Hf(N(CH₃)₂)3(NH₃)* ⟶ Hf(N(CH₃)₂)3* + NH₃* at the Hf/N-terminated HfN(100) surface by rev-vdW-DF2 (remark: the barrier may be too low, as DFT didn't follow the whole path) -> TS Hf···N distance (bond cleavage) 2.69 angstrom, absolute value of the transition-state imaginary frequency, frozen slab 160 cm^-1, Q_ads^TS (Bader, net) -0.63 e, ZPE correction to the forward barrier 0.04 eV